monoclinic Sr₂AcPaO₆ in P2₁/c, no. 14 | r2SCAN shifted to the HSE06 gap + spin-orbit coupling | onset of direct absorption at 1 per μm: 5.61 eV | calculated onset above band gap: 0.71 eV | onset of direct absorption at 10 per μm: 6.54 eV | direct absorption at 589 nm: 0.00 per μm | efficiency of an ideal solar cell 0.5 μm thick by direct absorption: 0.0 %
trigonal TlTa(PO₄)₂ in P3̄m1, no. 164 | r2SCAN shifted to the HSE06 gap | onset of direct absorption at 1 per μm: 4.95 eV | calculated onset above band gap: 0.40 eV | onset of direct absorption at 10 per μm: 5.17 eV | direct absorption at 589 nm: 0.00 per μm | efficiency of an ideal solar cell 0.5 μm thick by direct absorption: 0.0 %
monoclinic Zn₂MoO₄(TeO₃) in P2₁, no. 4 | r2SCAN shifted to the HSE06 gap | onset of direct absorption at 1 per μm: 4.80 eV | calculated onset above band gap: 0.00 eV | onset of direct absorption at 10 per μm: 4.96 eV | direct absorption at 589 nm: 0.00 per μm | efficiency of an ideal solar cell 0.5 μm thick by direct absorption: 0.0 %
monoclinic Ac₂FeSnO₆ in P2₁/c, no. 14 | r2SCAN+U shifted to the HSE06 gap | onset of direct absorption at 1 per μm: 4.41 eV | calculated onset above band gap: 1.79 eV | onset of direct absorption at 10 per μm: 4.89 eV | direct absorption at 589 nm: 0.00 per μm | efficiency of an ideal solar cell 0.5 μm thick by direct absorption: 0.3 %
AgMo2SbO8 in I-4 | r2SCAN shifted to the HSE06 gap | onset of direct absorption at 1 per μm: 3.26 eV | calculated onset above band gap: 0.50 eV | onset of direct absorption at 10 per μm: 3.38 eV | direct absorption at 589 nm: 0.00 per μm | efficiency of an ideal solar cell 0.5 μm thick by direct absorption: 2.0 %
monoclinic K₃La₂BiS₆ in C2/m, no. 12 | r2SCAN+rVV10 shifted to the HSE06 gap | onset of direct absorption at 1 per μm: 3.79 eV | calculated onset above band gap: 0.18 eV | onset of direct absorption at 10 per μm: 3.96 eV | direct absorption at 589 nm: 0.00 per μm | efficiency of an ideal solar cell 0.5 μm thick by direct absorption: 0.3 %
monoclinic ordered Na₀.₅Li₀.₅GaSi₂O₆ in C2, no. 5 | r2SCAN shifted to the HSE06 gap | onset of direct absorption at 1 per μm: 6.70 eV | calculated onset above band gap: 0.23 eV | onset of direct absorption at 10 per μm: 7.80 eV | direct absorption at 589 nm: 0.00 per μm | efficiency of an ideal solar cell 0.5 μm thick by direct absorption: 0.0 %
AgAsO4 in C2/c | r2SCAN shifted to the HSE06 gap | onset of direct absorption at 1 per μm: 2.96 eV | calculated onset above band gap: 0.17 eV | onset of direct absorption at 10 per μm: 3.22 eV | direct absorption at 589 nm: 0.00 per μm | efficiency of an ideal solar cell 0.5 μm thick by direct absorption: 5.4 %